Simulation summary

[r²SCAN] sodium hydride (NaH), Schottky pair, rock-salt: E_form for widely separated, fully ionized defects = 1.97 eV
[r²SCAN] tetragonal ScNiCuSi2(103) surface in I-4m2, outermost layer Cu, subsurface Si: workfunction = 4.3 eV